Compound	Space group	System	Method	Remark	Result
Pd2GeSi	#4	(100)-oriented surface, slab thickness = 9.8 Å	DFT-r2SCAN	-	density of electronic states g(E) within roughly 0.2 eV on either side of the Fermi level 0.323 states/eV per atom
NiZnGa4	#12	(100)-oriented surface, slab thickness = 10.0 Å	DFT-PBEsol	doubtful: the k-mesh, or the interpolation on it, may be too coarse	density of electronic states g(E) within roughly 0.2 eV on either side of the Fermi level 0.409 states/eV per atom
Heusler Co2MnSi	-	(110)-oriented surface, slab thickness = 3.9 Å	DFT (LDA)	-	density of electronic states g(E) within roughly 0.2 eV on either side of the Fermi level 0.995 states/eV per atom; max. atomic spin moment m_s 3.010 μ_B
hcp Ir	P63/mmc	(10-10) surface, 9.4 Å film	DFT-r2SCAN	-	density of electronic states g(E) within roughly 0.2 eV on either side of the Fermi level 1.125 states/eV per atom